A C atom (bonded to 3 H and Al; one of 2 alike) of intact adsorbed AlMe2(OiPr) on amorphous Al₂O₃ surface at a coverage of 7.2 F atoms per nm² (at a coverage of 0.90/nm²) was studied in PBEsol ΔSCF on r2SCAN+rVV10 geometries (remark: its lab check passed, but had no case like this; one small patch, and a learned potential made the glass; the surface is metastable, as it has a lower form; a bond of the surface opens), where its E_B(C 1s) (adsorbate-free surface E_vac = 0, calibrated to one experimental line) equals 289.17 eV.
A C atom (bonded to H and 2 C, and to Mo of the surface; C-C 1.46 to 1.47 Å, C-surface Mo 2.45 Å) of intact adsorbed (benzene)(1,3-cyclohexadiene)ruthenium on bare Mo(110) (coverage 0.89 per nm²) was studied in PBEsol ΔSCF on r2SCAN+rVV10 geometries (remark: its lab check passed, but had no case like this; partly dissociated, with a bond stretched by over 18%), where its BE(C 1s) relative to the Fermi edge with single-line experimental calibration equals 284.55 eV.
A C atom (in C2H6Ga; bonded to 3 H and Ga; one of 2 alike) of reacted GaMe3 (split into C2H6Ga (on O) and C2H6 (with CH3 from the slab, with no bond to the surface)) on OCH₃-terminated α-cristobalite SiO₂(101) (4.9 OCH₃/nm²) (at a coverage of 0.61/nm²) was studied in r2SCAN ΔSCF on r2SCAN+rVV10 geometries (remark: its lab check passed, but had no case like this; other products may be lower), where its E_B(C 1s) (adsorbate-free surface E_vac = 0, calibrated to one experimental line) equals 288.26 eV.
Within r2SCAN ΔSCF on r2SCAN+rVV10 geometries, a C atom (bonded to H, 2 C and Pt) of intact adsorbed Pt(MeCp)Me3 on distorted cubic TaN(100) without adsorbates (at a coverage of 0.65/nm²) (remark: its lab check passed, but had no case like this; the thin slab distorts; the surface is metastable, as it has a lower form; partly dissociated, with a bond stretched by over 18%; the slab is probably too thin, so it may be 0.4 eV off) is found to have a BE(C 1s) relative to the Fermi edge with single-line experimental calibration of 284.92 eV.